Calculated properties

compound; system; functional; remark; quadrupole coupling C_Q of ⁶⁷Zn [MHz]; field-gradient asymmetry η
amorphous In-Ga-Zn oxide (In:Ga:Zn = 1:1:4); "Zn atom (bonded to 4 O; 3.99 Å from the defect) at interstitial H (charge -1; as H on metal; nearest metals Zn at 1.6 Å, Zn at 1.8 Å, In at 2.9 Å, Zn at 3.0 Å and In at 3.3 Å)"; DFT (r2SCAN); "such values missed their lab check; a learned potential made the glass; usually not the lowest form at this charge"; 22.5; 0.65